Compound & Case & Theory & Remark & Result \\
\hline
SiH$_{3}$CH$_{3}$* → CH$_{3}$* + SiH$_{3}$* on tetragonal MoSi$_{2}$(112) (Si-terminated) with 12.1 O/nm² preadsorbed & surface cell area 1.24 nm² & harmonic transition-state theory on rev-vdW-DF2 & this method missed its lab check on clean surfaces' barriers; the layer has a lower arrangement that the search missed; the surface itself rearranges; may include a further rebuilding of the surface; only an estimate, as no saddle converged & log10(reaction probability per collision from the gas) at 300 °C, site blocking by the layer ignored -11.7 \\
decomposition of HI* to H* and I* on the (110) surface of Mo$_{3}$Si, Si-terminated and precovered with 6.7 I per nm² & surface cell area 1.35 nm² & harmonic transition-state theory on optB88-vdW//rev-vdW-DF2 & the same calculation in rev-vdW-DF2 missed its lab check on clean surfaces' barriers; any barrier to entering the layer is left out & log10(reaction probability per collision from the gas) at 300 °C, site blocking by the layer ignored -3.1 \\
the reaction N2H4* → NH2NH* + H* on Ru(10-15) precovered with 1.2 chd per nm² & 1.69 nm² cell, chd: 1,3-cyclohexadiene & harmonic transition-state theory on rev-vdW-DF2 & this method missed its lab check on clean surfaces' barriers; any barrier to entering the layer is left out & log10(reaction probability per collision from the gas) at 300 °C, site blocking by the layer ignored 0.0 \\
elementary step RuO$_{4}$* → RuO$_{3}$* + O* on the Al termination of RuAl(100) at 16.7 nm⁻² H precoverage & surface cell area 1.07 nm² & harmonic transition-state theory on r2SCAN+rVV10//rev-vdW-DF2 & the same calculation in rev-vdW-DF2 missed its lab check on clean surfaces' barriers; the saddle has no imaginary mode on a rigid slab; the surface itself rearranges; the layer rearranges into a higher form than its reference, and a lower one may exist; may be too fast, as any rise to the separated fragments isn't counted & log10(reaction probability per collision from the gas) at 300 °C, site blocking by the layer ignored 0.0 \\
HCOOH* → CHOH* + O* on Mo(321) precovered with 6.3 Br/nm² & surface cell area 1.11 nm² & harmonic transition-state theory on r2SCAN+rVV10//rev-vdW-DF2 & the same calculation in rev-vdW-DF2 missed its lab check on clean surfaces' barriers; any barrier to entering the layer is left out & log10(reaction probability per collision from the gas) at 300 °C, site blocking by the layer ignored 0.0 \\
reaction Ti(N(CH3)2)3(Cp)* → Ti(CH3NCH2)(N(CH3)2)2(Cp)* + H* on Si-terminated C54-TiSi2(111) precovered with 8.8 Si per nm² & surface cell area 1.82 nm² & harmonic transition-state theory on RPBE//rev-vdW-DF2 & the barrier may be too high, as the path starts above the reactants' lowest state; the search may have missed a lower arrangement of the layer; may be too fast, as any rise to the separated fragments isn't counted & base-10 logarithm of the reactive sticking coefficient at 300 °C -17.2 \\
reaction Co(iPr-amd)2* → Co(iPr-amd)* + iPr-amd* on Si-terminated CoSi2(111) precovered with 4.0 I per nm² & 1.49 nm² cell, iPr-amd: N,N'-diisopropylacetamidinate & harmonic transition-state theory on r2SCAN+rVV10//rev-vdW-DF2 & the same calculation in rev-vdW-DF2 missed its lab check on clean surfaces' barriers; a lower path may have been missed; any barrier to entering the layer is left out; may be too fast, as any rise to the separated fragments isn't counted; may be bound too weakly, as this method favours another spin & log10(reaction probability per collision from the gas) at 300 °C, site blocking by the layer ignored -8.0 \\
reaction Rh(EtCp)(chd)* → Rh(chd)* + (EtCp)* on Rh(111) precovered with 1.3 (EtCp) per nm² & 1.57 nm² cell, chd: 1,3-cyclohexadiene & harmonic transition-state theory on optB88-vdW//rev-vdW-DF2 & the same calculation in rev-vdW-DF2 missed its lab check on clean surfaces' barriers; the path may rise further; any barrier to entering the layer is left out; only an estimate, as no saddle converged; may be too fast, as any rise to the separated fragments isn't counted & log10(reaction probability per collision from the gas) at 300 °C, site blocking by the layer ignored 0.0 \\
surface reaction SiHCl$_{3}$* → SiCl$_{3}$* + H* on CsCl-type RuSi (110), Ru/Si-terminated, carrying 12.3 O per nm² beforehand & surface cell area 0.97 nm² & harmonic transition-state theory on optB88-vdW//rev-vdW-DF2 & the same calculation in rev-vdW-DF2 missed its lab check on clean surfaces' barriers; the layer has a lower arrangement that the search missed; the barrier may be too high, as the path starts above the reactants' lowest state; the surface itself rearranges; counts from the reactant's rearranged layer; the top may be too high, as its layer is in a higher form than the reactant's; the search may have missed a lower arrangement of the layer; may include a further rebuilding of the surface; may be too fast, as any rise to the separated fragments isn't counted & log10(reaction probability per collision from the gas) at 300 °C, site blocking by the layer ignored -15.3 \\
loss of SiH$_{3}$ from adsorbed Si$_{3}$H$_{8}$, giving SiH$_{3}$SiH$_{2}$* and SiH$_{3}$*, on Si-terminated NiSi$_{2}$(111) already carrying 1.7 PF$_{3}$ per nm² & surface cell area 1.15 nm² & harmonic transition-state theory on r2SCAN+rVV10//rev-vdW-DF2 & the same calculation in rev-vdW-DF2 missed its lab check on clean surfaces' barriers; any barrier to entering the layer is left out; only an estimate, as no saddle converged & log10(reaction probability per collision from the gas) at 300 °C, site blocking by the layer ignored -7.0 \\
reaction Ni(iPr-dad)2* → Ni(CH3CH(CH3)NCHCHNC(CH3)CH3)(iPr-dad)* + H* on Al/Ni-terminated NiAl(110) precovered with 1.8 CH3CH(CH2)CH3 per nm² & 1.64 nm² cell, iPr-dad: 1,4-diisopropyl-1,4-diazabutadiene & harmonic transition-state theory on RPBE//rev-vdW-DF2 & any barrier to entering the layer is left out; may be too fast, as any rise to the separated fragments isn't counted & log10(reaction probability per collision from the gas) at 300 °C, site blocking by the layer ignored -24.7 \\
reaction AlH3(N(CH3)3)* → AlH3* + N(CH3)3* on Ir(111) precovered with 1.9 hfac per nm² & 1.61 nm² cell, hfac: hexafluoroacetylacetonate & harmonic transition-state theory on RPBE//rev-vdW-DF2 & the barrier may be too high, as the path starts above the reactants' lowest state; only an estimate, as no saddle converged; may be too fast, as any rise to the separated fragments isn't counted; further bonds break past the saddle & log10(reaction probability per collision from the gas) at 300 °C, site blocking by the layer ignored -0.2 \\